Simulation summary

## Ba₆RhPt₂ (Pnnm)
r²SCAN results
modulus of rigidity (G): 9 GPa
Young's modulus (Y): 24 GPa

## Tl₃F₅ (Pnma), gap: G0W0, wavelength: 589, thickness: 500
r²SCAN results
computed Kane energy parameter of the lowest vertical band-to-band transition: 0.06 eV